the (100) crednerite MnCuO2 surface was studied in r2SCAN+U, where its adsorption energy of atomic hydrogen on a surface anion equals 0.21 eV.

the (110) BiHgSb surface [#12] was studied in r2SCAN+rVV10, where its WF equals 4.18 eV.

the (001) Mn3MoW2B4 surface [#38] was studied in r²SCAN, where its surface energy γ equals 3.08 J/m².

Within r²SCAN, Be3Co4V [#229] is found to have a compression modulus of 227 GPa.

Within r²SCAN, Ta3HfC4 [#221] is found to have a magnetic moment per atom of 0.00 μ_B/atom.

Al8Ni4Li [#139] was studied in r2SCAN+rVV10, where its mass density equals 4.27 g/cm^3, its ΔE vs. competing phases equals 55 meV atom⁻¹, its atomisation energy per atom equals 4.40 eV per atom and its density of states at the Fermi level equals 0.31 per eV per atom.

NbAgCs2S4 [#70] was studied in DD-RSH-CAM with spin-orbit coupling, where its computed bandgap energy equals 4.31 eV.

Within r²SCAN, a neutral O vacancy in CuTaO3 [R-3c] (O-rich) is found to have a defect formation enthalpy ΔH_f of 4.45 eV.

Bi2Au2Ca3 [#71] was studied in r2SCAN+rVV10, where its shear modulus equals 12 GPa and its Young's modulus (Y) equals 33 GPa.

Within r²SCAN, Sc2AlSe [Cmcm] is found to have a formation enthalpy of -1.14 eV per atom.

Within HSE, GaCdPS [#160] is found to have a hole Fermi surface complexity factor (HSE06) of 1.2, a hole mass m_h along the lowest-mass direction with the HSE06 hybrid functional of 0.42 m0, a largest principal hole effective mass (HSE06) of 1.61 m0, a min[E_VB1(k) − E_VB2(k)] for the top two valence bands near the VBM (HSE06) of 0.06 eV, an assured valence-band Fermi surface complexity factor N_v*K* from HSE06 of 1.2 and an assured hole density-of-states effective mass (HSE06) of 0.65 m0.

Within HSE06+D3, CdZn2Te3 [Cc] is found to have a magnetic moment per atom of 0.00 μ_B/atom.